DFT results

Crystal, Case, Functional, Remark, Result
amorphous InGaZnO4 of low density (5.53 g/cm³), "O atom (of a hydroxyl; neighbours Ga at 1.90 Å (which has 5 O), Zn at 2.10 Å (4 O), Zn at 2.13 Å (4 O); H at 0.993 Å; 0.99 Å from the defect) at interstitial H (charge +1; as a hydroxyl; nearest metals Ga at 2.3 Å, Zn at 2.4 Å, Zn at 2.5 Å, Zn at 2.5 Å and Ga at 2.9 Å), 1 eV broadening, energy scale calibrated to ZnO's measured peak", r2SCAN with a full core hole, such values missed their lab check; a learned potential made the glass, photon energy at which the O K-edge absorption cross section first reaches 0.25 Mb 534.36 eV; spectral centroid Ec of the oxygen K-edge absorption in the range 528 to 548 eV 539.47 eV; X-ray energy at which the O K-edge absorption has its only peak 537.5 eV
amorphous In-Ga-Zn oxide (In:Ga:Zn = 3:2:1), "O atom (neighbours Ga at 2.07 Å (which has 5 O), In at 2.13 Å (6 O), In at 2.16 Å (6 O), In at 2.27 Å (6 O)), defect-free, quenched sample 7, 1 eV broadening, energy scale calibrated to ZnO's measured peak", LAK with a full core hole on r2SCAN geometries, such values missed their lab check; a learned potential made the glass, photon energy at which the O K-edge absorption cross section first reaches 0.25 Mb 531.87 eV; spectral centroid Ec of the oxygen K-edge absorption in the range 528 to 548 eV 538.47 eV; location of the 1st of 2 maxima in the O K-edge absorption cross-section 533.9 eV; O K-edge photoabsorption peak location (no. 2 of 2) 538.3 eV